* reaction Mo((CH3)3CN)2(CH3NCH2)(N(CH3)2)* → Mo((CH3)3CN)2(N(CH3)2)* + CH3NCH2* on Mo(110): harmonic transition-state theory on optB88-vdW//rev-vdW-DF2 (remark: the same calculation in rev-vdW-DF2 missed its lab check on barriers; the barrier may be too low, as DFT didn't follow the whole path) log10 of the forward rate constant in s⁻¹ (200 °C) 6.9, log10 of the forward rate constant in s⁻¹ (300 °C) 7.9, log10 of the forward rate constant in s⁻¹ (400 °C) 8.6, log10 of the backward rate constant in s⁻¹ (300 °C, per site at unit coverages) 0.7